{"compound": "ordered CdSe0.5Te0.5", "space_group": "P4/nmm", "method": "HSEsol", "computed band gap [eV]": 0.00}
{"compound": "Cu2CdSiS2Se2", "space_group": "C2", "method": "DFT-HSE06", "computed band gap [eV]": 1.89}
{"compound": "Ru3Ni", "space_group": "Imm2", "method": "DFT-HSE06", "computed band gap [eV]": 0.00}
{"compound": "okayamalite (Ca2B2SiO7)", "system": "ε = +2% along [100], all other strain components zero", "method": "AM05", "computed band gap [eV]": 5.74}
{"compound": "C7H7ClO4", "space_group": "P-1", "system": "pressurized to 0.5 GPa", "method": "DFT (LDA)", "computed band gap [eV]": 2.56}
{"compound": "rock-salt KBr", "space_group": "Fm-3m", "system": "-3% uniaxial strain along [111]", "experiment": "unstrained KBr (Fm-3m): band gap 7.5 eV", "method": "DFT-HSE06", "computed band gap [eV]": 5.50}
{"compound": "C3ClBrTe3", "space_group": "P21/c", "system": "pressurized to 4 GPa", "method": "HSE06+D3", "computed band gap [eV]": 1.05}
{"compound": "FeSn2", "space_group": "Fddd", "method": "DFT (LDA)", "computed band gap [eV]": 0.00}
{"compound": "IrNi3Si2", "space_group": "P-6m2", "method": "DFT-HSE06", "computed band gap [eV]": 0.00}
{"compound": "AuCuF6", "space_group": "R-3", "method": "PBEsol+DMFT", "computed band gap [eV]": 0.00}
{"compound": "antifluorite dilithium oxide", "experiment": "band gap 8.0 eV (single crystal)", "method": "PBE0", "computed band gap [eV]": 7.39}
{"compound": "GeS3", "space_group": "P21/m", "system": "pressurized to 1.5 GPa", "experiment": "GeS3 (amorphous) at ambient pressure: optical gap 2.73 eV", "method": "rev-vdW-DF2", "remark": "doubtful: so small a gap may close between the k-points", "computed band gap [eV]": 0.04}
{"compound": "Ge3Sn3Si2", "space_group": "Cm", "system": "+1% biaxial strain in the (001) plane", "method": "DFT-HSE06", "computed band gap [eV]": 0.65}
{"compound": "CaSc2Te4", "space_group": "I422", "method": "B1WC", "computed band gap [eV]": 1.56}
{"compound": "In2Ga4AlP7", "space_group": "R3m", "system": "pressurized to 4.5 GPa", "method": "DFT-PBEsol", "computed band gap [eV]": 1.05}
{"compound": "Ir2Rh3Ag", "space_group": "P3m1", "system": "cell parameters taken from Ir2Co3Ag", "method": "DFT-PBEsol", "computed band gap [eV]": 0.00}
{"compound": "GeO", "space_group": "Cmce", "method": "SCAN", "computed band gap [eV]": 2.22}
{"compound": "potassium manganese trichloride (KMnCl3)", "space_group": "Pm-3m", "system": "-3% (111) biaxial strain, out-of-plane dimension fixed", "method": "HISS", "computed band gap [eV]": 6.50}
{"compound": "scheelite-type zirconium orthogermanate", "method": "DFT-HSE06", "computed band gap [eV]": 5.85}
{"compound": "butter of arsenic (AsCl3)", "space_group": "R-3", "system": "pressurized to 6 GPa", "method": "HSE06+D3", "computed band gap [eV]": 4.18}
{"compound": "ordered TiIn0.8Ga0.2", "space_group": "P4/mmm", "system": "uniaxial strain ∥ [110]: +3%", "method": "DFT-HSE06", "computed band gap [eV]": 0.00}
{"compound": "Co3GaGe2", "space_group": "P6/mmm", "method": "BLYP", "computed band gap [eV]": 0.00}
{"compound": "TiNi5", "space_group": "Cmmm", "system": "under biaxial strain of +1.5% in the (001) plane", "method": "r²SCAN+rVV10", "computed band gap [eV]": 0.00}
{"compound": "NaSrRhF6", "space_group": "P312", "method": "DD-RSH-CAM", "remark": "doubtful: the step to a band edge, which was taken from another method's bands, may not hold here", "computed band gap [eV]": 9.41}